Q: What does LAK on r²SCAN geometries give for an O atom (bonded to 1 Ga and 3 Zn at 1.86 to 2.14 Å) in a-InGaZnO (In:Ga:Zn = 1:1:4) (defect-free, quenched sample 3) (remark: such values missed their lab check; a learned potential made the glass)?
A: The NQCC C_Q for ¹⁷O is -2.32 MHz.

Task: estimate the r²SCAN+rVV10 result for 1T-HfS2 (monolayer, free-standing), defect: In adatom (remark: the carrier is lower when delocalised; such values missed their lab check).
Answer: (2+/+) level relative to the valence band maximum -0.71 eV, (2+/+) level's depth below the conduction band minimum 2.33 eV and position of the +2/+1 defect transition level relative to E_vac -7.42 eV